First-principles data

* α-cristobalite SiO2 (101) with silanol number αOH = 4.9 nm⁻² (single silanols), C atom (in C16H36MgN4; bonded to 2 N and C; one of 2 alike) of reacted bis(N,N'-diisopropylacetamidinato)magnesium (turned into C16H36MgN4 (with H2 from the slab, on O)), θ = 0.61 nm⁻²: r²SCAN on r²SCAN+rVV10 geometries (remark: other products may be lower) ground-state QTAIM charge of C 1.22 e, atoms-in-molecules (AIM) charge on C with the core vacancy present and its charge counted -0.17 e, ΔN_Bader of the adsorbate (core-hole state minus ground state, overestimates charge transfer) 0.09, CLS_max − CLS_min for C 1s over like atoms (initial state) 0.25 eV
* 0.25 ML O(hcp)/Ru(0001)-(2×2), C atom (bonded to 3 H and N; one of 3 alike) of intact adsorbed NMe3, θ = 0.99 nm⁻²: r²SCAN on r²SCAN+rVV10 geometries ground-state QTAIM charge of C 0.25 e, atoms-in-molecules (AIM) charge on C with the core vacancy present and its charge counted -0.81 e, ΔN_Bader of the adsorbate (core-hole state minus ground state, overestimates charge transfer) 0.30